Simulation summary

DFT (PBE) predicts that the orthorhombic ordered PdSn₀.₅Ge₀.₅ (100) surface in Pmn2₁, no. 31 (3.6 Å thick layer) (remark: doubtful) has a density of states within about 0.2 eV of the Fermi level of 0.777 states/eV per atom.
Stillinger-Weber (force field) predicts that trigonal ordered CdSe₀.₅Te₀.₅ in P3m1, no. 156 has a bulk modulus of 47 GPa.